Simulation summary

Crystal; Method; Remark; Log10 of an upper bound on the high-pressure rate constant in s⁻¹ (200 °C); Log10 of an upper bound on the high-pressure rate constant in s⁻¹ (300 °C); Log10 of an upper bound on the high-pressure rate constant in s⁻¹ (400 °C)
gas-phase reaction AlMeCl2 → AlMeCl + Cl; a collision-limit estimate on PBE0-D3(BJ); not checked against measurements; -36.8; -27.5; -20.9
the gas-phase reaction InMe2(CF3) → InMe2 + CF3; a collision-limit estimate on PBE0-D3(BJ); not checked against measurements; -9.6; -4.7; -1.2
gas-phase reaction Mo(CO)5(PH3) → Mo(CO)5 + PH3; a collision-limit estimate on r2SCAN-D4//PBE0-D3(BJ); not checked against measurements; 2.4; 5.1; 6.9
gas-phase reaction Hf(iPr)(OMe)3 → Hf(OMe)3 + iPr; a collision-limit estimate on ωB97M-V//PBE0-D3(BJ); not checked against measurements; -11.1; -5.6; -1.8
gas-phase reaction CuH → Cu + H; a collision-limit estimate on CCSD(T)//PBE0-D3(BJ); "not checked against measurements; the program warned about an electronic state"; -15.5; -10.2; -6.4
gas-phase reaction NbF5(NH3) → NbF5 + NH3; a collision-limit estimate on r2SCAN-D4//PBE0-D3(BJ); not checked against measurements; 4.6; 6.7; 8.2
gas-phase reaction InMeCl2 → InCl2 + Me; a collision-limit estimate on ωB97M-V//PBE0-D3(BJ); not checked against measurements; -11.8; -6.6; -3.0
the gas-phase reaction [GaMe2(OAc)]2 → 2 GaMe2(OAc); a collision-limit estimate on PBE0-D3(BJ); not checked against measurements; 10.6; 12.0; 13.0